{"compound": "HfTa2N5", "space_group": "Cmcm", "method": "r2SCAN", "bulk modulus B_0 [GPa]": 226}
{"compound": "GaTaF6", "space_group": "P1, triclinic", "method": "r2SCAN", "bulk modulus B_0 [GPa]": 11}
{"compound": "Ba2Bi2O5", "space_group": "Pbam, orthorhombic", "method": "r2SCAN", "bulk modulus B_0 [GPa]": 71}
{"compound": "Cs2GeTeSe2", "space_group": "C2/m, monoclinic", "method": "r²SCAN+rVV10", "bulk modulus B_0 [GPa]": 15}
{"compound": "double perovskite Ba2LuNbO6", "method": "r2SCAN", "bulk modulus B_0 [GPa]": 154}
{"compound": "Co2NiPt4Cu2", "space_group": "P-3m1, trigonal", "method": "r2SCAN", "bulk modulus B_0 [GPa]": 217}
{"compound": "Sr3MoO6", "space_group": "R-3, rhombohedral", "method": "r2SCAN", "bulk modulus B_0 [GPa]": 102}
{"compound": "Ca2Mg2ThGe3O12", "space_group": "I-42d, tetragonal", "method": "r2SCAN", "bulk modulus B_0 [GPa]": 135}
{"compound": "Nb3W5", "space_group": "Im-3m, cubic", "method": "r2SCAN", "bulk modulus B_0 [GPa]": 266}
{"compound": "Ba3Nb2VO9", "space_group": "P-3m1, trigonal", "method": "r2SCAN", "bulk modulus B_0 [GPa]": 148}
{"compound": "SrMgMo6S8", "space_group": "P1, triclinic", "method": "r²SCAN+rVV10", "bulk modulus B_0 [GPa]": 73}
{"compound": "KNa7Ba4Mg4(PO4)8", "space_group": "P1", "method": "r2SCAN", "bulk modulus B_0 [GPa]": 83}
{"compound": "UAl3 (uranium trialuminide)", "space_group": "Pm-3m, cubic", "method": "r2SCAN", "bulk modulus B_0 [GPa]": 88}
{"compound": "BaThSc2OsGeN", "space_group": "P4/nmm, tetragonal", "method": "r2SCAN", "bulk modulus B_0 [GPa]": 58}
{"compound": "ZnAl2GeAs4", "space_group": "I-42m, tetragonal", "method": "r²SCAN+rVV10", "bulk modulus B_0 [GPa]": 75}
{"compound": "Rb2Pd3Se4", "space_group": "Fmmm, orthorhombic", "method": "r2SCAN", "bulk modulus B_0 [GPa]": 22}
{"compound": "ReIr3", "space_group": "P63/mmc, hexagonal", "method": "r2SCAN", "bulk modulus B_0 [GPa]": 392}
{"compound": "Li6Cu7", "space_group": "R-3m", "method": "r2SCAN", "bulk modulus B_0 [GPa]": 60}
{"compound": "Ca2CrTiO6", "space_group": "P21/c", "method": "r²SCAN+U", "bulk modulus B_0 [GPa]": 193}
{"compound": "LiCu3N", "space_group": "Pm-3m, cubic", "method": "r2SCAN", "bulk modulus B_0 [GPa]": 118}
{"compound": "ordered Ga1.5Al0.5O3", "space_group": "Pna21, orthorhombic", "method": "r²SCAN+rVV10", "bulk modulus B_0 [GPa]": 211}
{"compound": "MnTi4SnO12", "space_group": "Cmmm, orthorhombic", "method": "r²SCAN+U", "bulk modulus B_0 [GPa]": 227}
{"compound": "MgTiO2", "space_group": "P63/mmc, hexagonal", "method": "r2SCAN", "bulk modulus B_0 [GPa]": 209}
{"compound": "LaZr35", "space_group": "P-6m2, hexagonal", "method": "r2SCAN", "bulk modulus B_0 [GPa]": 91}
{"compound": "Cd2Cr3IrS8", "space_group": "R-3m, rhombohedral", "method": "r2SCAN", "bulk modulus B_0 [GPa]": 95}
{"compound": "Y6Ni3Rh3Bi4Sb2", "space_group": "Pmm2", "method": "r2SCAN", "bulk modulus B_0 [GPa]": 94}
{"compound": "Ac2GaAlO6", "space_group": "Fm-3m", "method": "r2SCAN", "bulk modulus B_0 [GPa]": 197}
{"compound": "Hf2CuBeAl2", "space_group": "C2/m, monoclinic", "method": "r2SCAN", "bulk modulus B_0 [GPa]": 132}
{"compound": "Zr5In4", "space_group": "I4/mmm, tetragonal", "method": "r2SCAN", "bulk modulus B_0 [GPa]": 100}
{"compound": "Mg2RhPd", "space_group": "Fm-3m, cubic", "method": "r2SCAN", "bulk modulus B_0 [GPa]": 118}
{"compound": "GeSi7C8", "space_group": "F-43m", "method": "r2SCAN", "bulk modulus B_0 [GPa]": 223}
{"compound": "Mn3Co4Al", "space_group": "I4/mmm, tetragonal", "method": "r2SCAN", "bulk modulus B_0 [GPa]": 202}